When electrons in Ca3WO6 (R-3) is calculated with HSE06 + SOC, the Seebeck coefficient at 300 K (doping 1e+18 per cm³) is -666 μV/K, the Seebeck coefficient at 300 K (doping 1e+19 per cm³) is -467 μV/K, the Seebeck coefficient at 300 K (doping 1e+20 per cm³) is -272 μV/K and the Seebeck coefficient at 300 K (doping 1e+21 per cm³) is -93 μV/K. We ran r2SCAN + SOC on p-type conduction in Cd₄ZnO₅ (cadmium zinc oxide) (I4) (remark: The undoped crystal's own electrons and holes change the coefficient by 10 μV/K or more up to 10¹⁹ per cm³ at 300 K, up to 10²⁰ at 600 K and up to 10²⁰ at 900 K, and the second set's often at heavier doping and lower temperature too. Those values, of which some even have their sign reversed, hang on the gap, and on giving electrons and holes the same relaxation time. r2SCAN usually makes a gap too narrow. HSE06 gives these bands a gap of 1.05 eV) and found that its Seebeck coefficient at 300 K (doping 1e+18 per cm³) is 210 μV/K, its Seebeck coefficient at 300 K (doping 1e+19 per cm³) is 504 μV/K, its Seebeck coefficient at 300 K (doping 1e+20 per cm³) is 323 μV/K and its Seebeck coefficient at 300 K (doping 1e+21 per cm³) is 167 μV/K. We ran r2SCAN + SOC on electrons in the conduction band of cation-ordered rocksalt lithium orthoniobate and found that its Seebeck coefficient at 300 K (doping 1e+18 per cm³) is -636 μV/K, its Seebeck coefficient at 300 K (doping 1e+19 per cm³) is -438 μV/K, its Seebeck coefficient at 300 K (doping 1e+20 per cm³) is -245 μV/K and its Seebeck coefficient at 300 K (doping 1e+21 per cm³) is -88 μV/K. When p-type conduction in Ca5 Ge1 Se6 (C2/m) is calculated with HSE06 + SOC, the Seebeck coefficient at 300 K (doping 1e+18 per cm³) is 634 μV/K, the Seebeck coefficient at 300 K (doping 1e+19 per cm³) is 437 μV/K, the Seebeck coefficient at 300 K (doping 1e+20 per cm³) is 246 μV/K and the Seebeck coefficient at 300 K (doping 1e+21 per cm³) is 94 μV/K.